Computed values

With HISS, we obtain for the Si vacancy (VSi) in alpha-quartz silica in P3221 (net magnetization 0 μB (q = 0), 1 μB (q = -1), metastable geometry for q = -1) (remark: one charge is never the lowest (negative U); this method missed its lab check) a transition level above valence band (0/-1) of 5.05 eV and a transition level below conduction band (0/-1) of 3.93 eV. With r²SCAN ΔSCF on r²SCAN+rVV10 geometries, we obtain for a surface O atom (bonded to H and 2 Hf, and to Hf of the adsorbate; donating an H bond to O; 2.6 Å below the adsorbate-free surface's top heavy atom) beside intact adsorbed Hf(OMe)4 on amorphous HfO2 with a surface OH density of 6.7 nm⁻² (surface coverage 0.84 nm⁻²) (remark: its lab check passed, but had no case like this; one small patch, and a learned potential made the glass) a core-level O 1s binding energy (from the vacuum level of the adsorbate-free surface, calibrated to one measured line) of 535.67 eV, a core-level O 1s binding-energy shift (relative to the substrate's own line) of 1.33 eV, an initial-state part of the O 1s shift (relative to the substrate's own line) of 0.81 eV and a final-state (screening) part of the O 1s shift (relative to the substrate's own line) of 0.52 eV.